Computed values

We ran r2SCAN on monoclinic Bi2Ba2O5 (P21/c) (P = 3 GPa) and found that its hole mass (harmonic mean over directions) is 1.444 m_e.

We ran HSE06+D3(BJ) on triclinic Pb4H6Cl10Si4 (P-1) (-3.6% axial strain in the [100] direction) and found that its calculated smallest direct gap is 3.029 eV and its hole mass (harmonic mean over directions) is 5.221 m_e.

When cubic SnMg7 (Fm-3m) (biaxially strained by +3% in the (001) plane, cell otherwise fixed) is calculated with HSEsol, the density of states within about 0.2 eV of the Fermi level is 0.314 states/eV per atom.

We ran PBEsol on trigonal Al3P2As (P3m1) (P = 4 GPa) and found that its static dielectric constant is 10.6.

We ran PBEsol on rhombohedral ZnNi2AuSc4 (R-3m) and found that its bulk modulus is 108 GPa.

We ran r2SCAN on rhombohedral B5N2P2Sb (R3m) (remark: doubtful) and found that its density of states within about 0.2 eV of the Fermi level is 0.131 states/eV per atom.

When Hf4Cr3C2N5 (R3m) is calculated with PBEsol, the volume is 10.3 Å³/atom.

When V6WPd (I4/mmm) is calculated with PBEsol, the density of states within about 0.2 eV of the Fermi level is 0.803 states/eV per atom, the shear modulus (Hill average) is 86.99 GPa, the Young's modulus (Hill average) is 230.9 GPa, the elastic constant C11 is 336.5 GPa, the elastic constant C12 is 172.7 GPa and the elastic constant C13 is 159.4 GPa.

We ran r2SCAN+rVV10 on monoclinic WZrSe4 (P2/m) and found that its density is 7.245 g/cm³, its mean distance to the nearest neighbour is 2.586 Å, its lattice constant a is 6.143 Å, its lattice constant b is 3.541 Å, its lattice constant c is 6.226 Å and its β of the conventional cell is 90.10 °.

When tetragonal GaAg2Ca3 (P4/mmm) (+1% (100) biaxial strain) is calculated with r2SCAN, the density of states within about 0.2 eV of the Fermi level is 0.568 states/eV per atom, the energy relative to the unstrained cell is 1.293 meV/atom and the mean in-plane stress, positive in tension is 0.849 GPa.

When hexagonal BI3 (P63/m) (P = 8 GPa) is calculated with LDA, the mean electron effective mass is 0.52 m_e.

When tetragonal Cu8Ta (I4/mmm) (in the TaCo8 lattice) is calculated with PBEsol, the calculated band gap is 0.00 eV.

When orthorhombic IrCrTe (Cmcm) (P = 2 GPa) is calculated with r2SCAN+D3(BJ), the lattice constant a is 3.747 Å, the lattice constant b is 16.02 Å, the lattice constant c is 3.828 Å, the density is 10.74 g/cm³, the mean distance to the nearest neighbour is 2.476 Å and the shortest distance from Cr to its first shell of neighbours is 2.350 Å.

We ran r2SCAN on Zn5Ir6Al (Immm) (-1% uniaxial strain along [100]) and found that its density of states within about 0.4 eV of the Fermi level is 0.656 states/eV per atom, its energy relative to the unstrained cell is 1.212 meV/atom and its uniaxial stress, positive in tension is -2.841 GPa.

We ran LDA on Heusler AlCo2Ti (Fm-3m) (+1% axial strain in the [001] direction) and found that its volume is 11.6 Å³/atom.

When tetragonal PtUAs2 (P4/nmm) is calculated with HSE06, the density of states within about 0.2 eV of the Fermi level is 0.435 states/eV per atom, the spin polarisation near the Fermi level is 7.59 % and the largest spin moment on one atom is 1.872 μB.